First-principles data

Task: estimate the PBE0-D3(BJ)//ωB97X-D3(BJ) result for the gas-phase DEA reaction ScCl2(NCO) + e⁻ → ScCl(NCO) + Cl⁻ (remark: not checked against measurements).
Answer: thermochemical threshold Eth(0 K) 1.70 eV

Task: estimate the B2GP-PLYP-D3(BJ)//ωB97X-D3(BJ) result for the gas-phase dissociative electron attachment e⁻ + TaH2F2 → TaH2F⁻ + F (remark: not checked against measurements; a ground state's spin is unsure).
Answer: thermochemical threshold Eth(0 K) 6.12 eV

Task: estimate the B2GP-PLYP-D3(BJ)//ωB97X-D3(BJ) result for the gas-phase ion-pair formation e⁻ + GeHMeCl → GeMeCl⁺ + H⁻ + e⁻ (remark: not checked against measurements).
Answer: thermochemical threshold Eth(0 K) 10.02 eV

Q: What does B2GP-PLYP-D3(BJ)//ωB97X-D3(BJ) give for the gas-phase ion-pair formation e⁻ + GaMe2(CH2Ph) → GaMe2⁺ + CH2Ph⁻ + e⁻ (remark: not checked against measurements)?
A: The thermochemical threshold Eth(0 K) is 7.80 eV.

Q: What does B2GP-PLYP-D3(BJ)//ωB97X-D3(BJ) give for the Ru(OH) + F⁺ + 2e⁻ channel in the electron ionization of gas-phase RuF(OH) (remark: not checked against measurements)?
A: The thermochemical threshold Eth(0 K) is 22.49 eV.

Q: What does ωB97M-V//ωB97X-D3(BJ) give for the gas-phase dissociative electron attachment e⁻ + SbH2(NHMe) → SbH(NHMe)⁻ + H (remark: not checked against measurements)?
A: The thermochemical threshold Eth(0 K) is 1.59 eV.

Q: What does r2SCAN-D4//ωB97X-D3(BJ) give for the gas-phase dissociative electron attachment e⁻ + Re(O)H → ReO⁻ + H (remark: not checked against measurements; a ground state's spin is unsure)?
A: The thermochemical threshold Eth(0 K) is 1.88 eV.

Task: estimate the B2GP-PLYP-D3(BJ)//ωB97X-D3(BJ) result for the gas-phase dissociative ionization e⁻ + AlEtCl → AlEt⁺ + Cl + 2 e⁻ (remark: not checked against measurements).
Answer: thermochemical threshold Eth(0 K) 11.06 eV